{"compound": "WCo₇", "space_group": "Fm-3m", "method": "r2SCAN", "average Bader volume of W [Å3]": 13.4, "average Bader volume of Co [Å3]": 10.8}
{"compound": "MgPd₅Al", "space_group": "P4/mmm", "method": "r2SCAN", "average Bader volume of Mg [Å3]": 5.5, "average Bader volume of Pd [Å3]": 19.8, "average Bader volume of Al [Å3]": 5.5}
{"compound": "Y₄Ag₃Al", "space_group": "Pmm2", "method": "r2SCAN", "average Bader volume of Y [Å3]": 18.3, "average Bader volume of Ag [Å3]": 31.4, "average Bader volume of Al [Å3]": 30.3}
{"compound": "SrCoSi₂", "space_group": "Cmcm", "method": "r2SCAN", "average Bader volume of Sr [Å3]": 18.8, "average Bader volume of Co [Å3]": 15.3, "average Bader volume of Si [Å3]": 19.2}
{"compound": "Na₂MoO₄", "space_group": "Fddd", "method": "r2SCAN", "average Bader volume of Na [Å3]": 9.0, "average Bader volume of Mo [Å3]": 11.1, "average Bader volume of O [Å3]": 18.7}
{"compound": "YTi₆Ge₄", "space_group": "R-3m", "method": "r2SCAN", "average Bader volume of Y [Å3]": 15.4, "average Bader volume of Ti [Å3]": 12.8, "average Bader volume of Ge [Å3]": 25.0}
{"compound": "KCaPrCl₆", "space_group": "P-31c", "method": "r2SCAN+rVV10", "average Bader volume of K [Å3]": 21.9, "average Bader volume of Ca [Å3]": 13.1, "average Bader volume of Pr [Å3]": 19.5, "average Bader volume of Cl [Å3]": 37.2}
{"compound": "ZrAgAuIn", "space_group": "F-43m", "method": "r2SCAN", "average Bader volume of Zr [Å3]": 14.7, "average Bader volume of Ag [Å3]": 20.1, "average Bader volume of Au [Å3]": 24.0, "average Bader volume of In [Å3]": 18.5}
{"compound": "Ca3In2Ga", "space_group": "P-3m1", "method": "r2SCAN", "average Bader volume of Ca [Å3]": 15.3, "average Bader volume of In [Å3]": 39.5, "average Bader volume of Ga [Å3]": 36.6}
{"compound": "CaAu₄ZnGa₂", "space_group": "R-3m", "method": "r2SCAN", "average Bader volume of Ca [Å3]": 13.9, "average Bader volume of Au [Å3]": 23.7, "average Bader volume of Zn [Å3]": 10.9, "average Bader volume of Ga [Å3]": 15.9}
{"compound": "Na2PbUS4", "space_group": "P2/m", "method": "r2SCAN", "average Bader volume of Na [Å3]": 9.8, "average Bader volume of Pb [Å3]": 24.2, "average Bader volume of U [Å3]": 20.0, "average Bader volume of S [Å3]": 32.8}
{"compound": "Li₄MnAlO₆", "space_group": "C2", "method": "r2SCAN+U", "average Bader volume of Li [Å3]": 2.8, "average Bader volume of Mn [Å3]": 6.4, "average Bader volume of Al [Å3]": 3.1, "average Bader volume of O [Å3]": 12.8}
{"compound": "NiV2(PO4)3", "space_group": "P-1", "method": "r2SCAN+U", "average Bader volume of Ni [Å3]": 10.3, "average Bader volume of V [Å3]": 7.3, "average Bader volume of P [Å3]": 2.8, "average Bader volume of O [Å3]": 14.8}
{"compound": "La₆Ag₅Al", "space_group": "Cmmm", "method": "r2SCAN", "average Bader volume of La [Å3]": 25.1, "average Bader volume of Ag [Å3]": 30.5, "average Bader volume of Al [Å3]": 30.6}
{"compound": "Ti₄AlC₃", "space_group": "P6₃/mmc", "method": "r2SCAN", "average Bader volume of Ti [Å3]": 8.9, "average Bader volume of Al [Å3]": 22.6, "average Bader volume of C [Å3]": 12.7}
{"compound": "Ti₄GeAs₇", "space_group": "Pm", "method": "r2SCAN", "average Bader volume of Ti [Å3]": 10.1, "average Bader volume of Ge [Å3]": 17.0, "average Bader volume of As [Å3]": 20.5}
{"compound": "TaVWMo", "space_group": "F-43m", "method": "r2SCAN", "average Bader volume of Ta [Å3]": 15.8, "average Bader volume of V [Å3]": 11.1, "average Bader volume of W [Å3]": 18.8, "average Bader volume of Mo [Å3]": 16.8}
{"compound": "La₂Pd₃Al₄Ge", "space_group": "P-4m2", "method": "r2SCAN", "average Bader volume of La [Å3]": 22.2, "average Bader volume of Pd [Å3]": 29.2, "average Bader volume of Al [Å3]": 10.2, "average Bader volume of Ge [Å3]": 25.7}
{"compound": "Pt2Mo-type MoNi2", "space_group": "Immm", "method": "r2SCAN", "average Bader volume of Mo [Å3]": 13.3, "average Bader volume of Ni [Å3]": 11.4}
{"compound": "VCoGa", "space_group": "P6₃/mmc", "method": "r2SCAN", "average Bader volume of V [Å3]": 10.3, "average Bader volume of Co [Å3]": 13.1, "average Bader volume of Ga [Å3]": 13.3}
{"compound": "Cr₄RhPd", "space_group": "F-43m", "method": "r2SCAN", "average Bader volume of Cr [Å3]": 11.3, "average Bader volume of Rh [Å3]": 18.6, "average Bader volume of Pd [Å3]": 17.9}
{"compound": "ThTi₂O₆", "space_group": "C2/m", "method": "r2SCAN", "average Bader volume of Th [Å3]": 17.6, "average Bader volume of Ti [Å3]": 7.0, "average Bader volume of O [Å3]": 14.1}
{"compound": "CeCrOS₂", "space_group": "C2/m", "method": "r2SCAN", "average Bader volume of Ce [Å3]": 17.7, "average Bader volume of Cr [Å3]": 9.6, "average Bader volume of O [Å3]": 11.7, "average Bader volume of S [Å3]": 22.9}
{"compound": "Cu₂Ag₃Au₄", "space_group": "C2/m", "method": "r2SCAN", "average Bader volume of Cu [Å3]": 12.1, "average Bader volume of Ag [Å3]": 15.5, "average Bader volume of Au [Å3]": 18.7}
{"compound": "C16H15N3O2S", "space_group": "P-1", "method": "r2SCAN+rVV10", "average Bader volume of C [Å3]": 10.8, "average Bader volume of H [Å3]": 6.5, "average Bader volume of O [Å3]": 18.3, "average Bader volume of N [Å3]": 12.7, "average Bader volume of S [Å3]": 6.8}
{"compound": "Zn₂GaSn", "space_group": "I-42d", "method": "r2SCAN", "average Bader volume of Zn [Å3]": 17.5, "average Bader volume of Ga [Å3]": 19.2, "average Bader volume of Sn [Å3]": 26.8}
{"compound": "Al3O3N", "space_group": "R-3m", "method": "r2SCAN", "average Bader volume of Al [Å3]": 3.4, "average Bader volume of O [Å3]": 12.8, "average Bader volume of N [Å3]": 14.8}
{"compound": "NdZn₁₁", "space_group": "I4₁/amd", "method": "r2SCAN", "average Bader volume of Nd [Å3]": 20.7, "average Bader volume of Zn [Å3]": 15.0}
{"compound": "CaZnSnO₄", "space_group": "Imma", "method": "r2SCAN", "average Bader volume of Ca [Å3]": 13.5, "average Bader volume of Zn [Å3]": 9.7, "average Bader volume of Sn [Å3]": 10.2, "average Bader volume of O [Å3]": 14.8}
{"compound": "MoPd₃Pt₃", "space_group": "P6₃/m", "method": "r2SCAN", "average Bader volume of Mo [Å3]": 12.4, "average Bader volume of Pd [Å3]": 14.5, "average Bader volume of Pt [Å3]": 16.5}
{"compound": "K2MgO2", "space_group": "Ibam", "method": "r2SCAN", "average Bader volume of K [Å3]": 19.3, "average Bader volume of Mg [Å3]": 5.1, "average Bader volume of O [Å3]": 20.3}
{"compound": "La₂Pd₂Ga", "space_group": "Immm", "method": "r2SCAN", "average Bader volume of La [Å3]": 22.9, "average Bader volume of Pd [Å3]": 23.0, "average Bader volume of Ga [Å3]": 22.8}